We ran r2SCAN+rVV10 on GaNaSi2N4 (space group Pc, #7) and found that its density is 4.00 g/cm³ and its cohesive energy is 5.17 eV/atom. We ran rev-vdW-DF2 on LiBaH3 (space group Pm-3m) and found that its volume is 12.6 Å³/atom. We ran r2SCAN meta-GGA on BiRhDy (space group Pnma, #62) and found that its formation energy is -0.81 eV/atom. When La2NBr2Cl (space group Ibam, #72) is calculated with r2SCAN meta-GGA, the net magnetic moment is 0.00 μB/atom. When CuBaSi (space group P63/mmc, #194) is calculated with r2SCAN+rVV10, the width of the clear window above the lowest plasmon is 0.00 eV, the width of the hyperbolic range of photon energy is 0.00 eV, the chroma C* is 35, the lightness L* is 81, the redness a* is -9 and the yellowness b* is 34. We ran r2SCAN meta-GGA on Sm3Ga5HfO14 (space group P3) and found that its bulk modulus is 144 GPa. We ran r2SCAN meta-GGA on SrTeO3 (space group R3c, #161) and found that its net magnetic moment is 0.00 μB/atom. We ran HSE06 hybrid DFT on ZnSrGeO4 (space group I-4, #82) and found that its calculated least direct gap is 4.77 eV, its density is 4.71 g/cm³ and its energy above competing phases is 62 meV/atom.